{"formula": "monoclinic ScNbO4", "sg": "P2_1/c", "xc": "HSE06+BSE", "binding energy E_bind of the lowest momentum-direct exciton [eV]": 0.438, "index of refraction at 589 nm (excitons included)": 2.381}
{"formula": "rhombohedral AgCu", "sg": "R-3m", "xc": "WC", "density of states within about 0.2 eV of the Fermi energy [states/eV per atom]": 0.280, "mean Fermi velocity ⟨vF⟩ [10⁵ m/s]": 12.53, "orientationally averaged unscreened plasma frequency [eV]": 8.995, "intraband plasma energy for polarisation parallel to the basal plane [eV]": 9.039, "bare c-axis plasma frequency ωp,c [eV]": 8.906, "orientation-averaged ρλ product [10⁻¹⁶ Ω m²]": 7.733}
{"formula": "HfTi4S3Se7", "sg": "P3m1", "xc": "r2SCAN meta-GGA", "remark": "doubtful: it includes the strain energy of another functional's geometry", "formation energy [eV atom⁻¹]": -1.40}
{"formula": "2H-WSe2", "sg": "P6_3/mmc", "case": "+1% uniaxial strain along [11-20], other dimensions held", "xc": "GFN1-xTB (tight binding)", "energy relative to the unstrained structure [meV per atom]": 1.051, "stress along the uniaxial loading direction (positive for tension) [GPa]": 1.746}
{"formula": "orthorhombic ZrTi2Si6", "sg": "C222", "xc": "DFT (PBEsol)", "remark": "without LO-TO splitting", "top zone-centre optical mode [1/cm]": 383}
{"formula": "trigonal LuTiSbO6", "sg": "P312", "case": "on the lattice of LuHfSbO6", "xc": "r2SCAN meta-GGA", "calculated direct band gap [eV]": 2.948}
{"formula": "orthorhombic MnAlF5", "sg": "Immm", "xc": "HSE06 hybrid DFT", "mass density [g/cm^3]": 3.409, "average distance from each atom to its closest neighbor [Å]": 1.829, "unit-cell edge length a [Å]": 3.599, "b-axis lattice constant [Å]": 6.306, "lattice constant c [Å]": 7.593, "⟨dNN⟩ (Mn site, 2-fold coordination) [Å]": 2.019, "experiment": "MnAlF5 (Ama2): density = 3.52 g/cm³ (pycnometry)"}
{"formula": "rhombohedral CsBrF2", "sg": "R-3m", "case": "-0.75% biaxial strain in the (0001) plane", "xc": "r2SCAN meta-GGA", "strain component in the direction normal to (0001) [%]": 0.496}
{"formula": "tetragonal Ge3Si2C", "sg": "I-4m2", "case": "+1% biaxial strain in the (001) plane", "xc": "DFT (PBEsol)", "density of states within about 0.2 eV of the Fermi energy [states/eV per atom]": 0.053, "energy relative to the unstrained structure [meV per atom]": 1.906, "average in-plane stress (tensile positive) [GPa]": 1.727}
{"formula": "orthorhombic SrMg3S4", "sg": "Cmmm", "xc": "BEEF-vdW", "remark": "without LO-TO splitting", "top zone-centre optical mode [1/cm]": 309}
{"formula": "tetragonal BaCoNiSb2", "sg": "I-4m2", "xc": "DFT (PBEsol)", "formation energy [eV atom⁻¹]": -0.45}
{"formula": "cubic OsGe", "sg": "P2_13", "xc": "optB88-vdW", "calculated direct band gap [eV]": 0.340}
{"formula": "tetragonal SnSi7", "sg": "I-42m", "case": "-1% biaxial strain in the (001) plane", "xc": "DFT (PBEsol)", "V/N [Å³ per atom]": 21.3}
{"formula": "rhombohedral Ba4MgS5", "sg": "R-3m", "xc": "HSE06 hybrid DFT", "incompressibility [GPa]": 48}
{"formula": "orthorhombic Ta6Cr2FeCo3", "sg": "Immm", "xc": "DFT (PBEsol)", "density of states within about 0.4 eV of the Fermi energy [states/eV per atom]": 0.822, "electron spin polarization in an energy window around EF [%]": 22.27, "Hill shear modulus [GPa]": 79.37, "E_VRH [GPa]": 214.1, "largest on-site spin moment [μ_B]": 1.071, "Poisson's ratio (Voigt–Reuss–Hill average)": 0.349}
{"formula": "RhCu2Ga", "sg": "P4/mmm", "case": "+3% uniaxial strain along [110]", "xc": "HSE06 hybrid DFT", "V/N [Å³ per atom]": 13.0}